Computed values

According to optB88-vdW, FeMn6Pd [Pmm2] has an electronic density of states near the Fermi level (within about 0.2 eV) of 1.373 states/eV per atom and a highest spin magnetic moment among all atomic sites of 0.000 Bohr magnetons. At the PBEsol level, Ag3Ni5 [Cmmm, orthorhombic] shows an electronic density of states near the Fermi level (within about 0.2 eV) of 1.341 states/eV per atom, a spin polarisation near the Fermi level of -66.96 % and a highest spin magnetic moment among all atomic sites of 0.505 Bohr magnetons. According to LDA, GaV3 [P6_3/mmc, hexagonal] (on the lattice of V3Sn) has an electronic density of states near the Fermi level (within about 0.2 eV) of 1.725 states/eV per atom and a highest spin magnetic moment among all atomic sites of 0.000 Bohr magnetons. According to r²SCAN, InZn2SrGe [I4mm, tetragonal] has an electronic density of states near the Fermi level (within about 0.2 eV) of 0.211 states/eV per atom. At the AM05 level, Cu2AgCl4 [P-42m, tetragonal] (remark: doubtful: the average over energy may be far from the value at the Fermi level itself, and can even change the other way) shows an electronic density of states near the Fermi level (within about 0.2 eV) of 1.101 states/eV per atom. At the optPBE-vdW level, Ni4Pd2FeMn [Pmm2, orthorhombic] shows an electronic density of states near the Fermi level (within about 0.2 eV) of 0.746 states/eV per atom, a spin polarisation near the Fermi level of -42.98 % and a highest spin magnetic moment among all atomic sites of 3.453 Bohr magnetons. According to HSE06, InZn4Cu5 [P4/mmm, tetragonal] (+1.6% uniaxial strain along [110]) has an electronic density of states near the Fermi level (within about 0.2 eV) of 0.198 states/eV per atom and a uniaxial normal stress (compression negative) of 1.737 GPa. At the HSE06 level, CuScO3 [R-3c, rhombohedral] (on the lattice of GdCuO3) shows an electronic density of states near the Fermi level (within about 0.2 eV) of 0.194 states/eV per atom. At the r²SCAN level, LuC2 [C2/c, monoclinic] (on the lattice of GdC2) shows an electronic density of states near the Fermi level (within about 0.2 eV) of 0.278 states/eV per atom. According to HSEsol, Sc4AsS4 [C2/m, monoclinic] has an electronic density of states near the Fermi level (within about 0.2 eV) of 0.201 states/eV per atom. According to PBEsol, Ta3Co5 [Cmmm] (-2.4% uniaxial strain along [010]) has an electronic density of states near the Fermi level (within about 0.2 eV) of 0.922 states/eV per atom, an E_strained − E_unstrained of 5.060 meV/atom and a uniaxial normal stress (compression negative) of -5.211 GPa. According to PBEsol, Lu3Ru2Al [P4/mmm] (-1.2% biaxial strain in the (001) plane) has an electronic density of states near the Fermi level (within about 0.2 eV) of 0.531 states/eV per atom, an E_strained − E_unstrained of 3.268 meV/atom and a mean in-plane stress (negative in compression) of -2.098 GPa.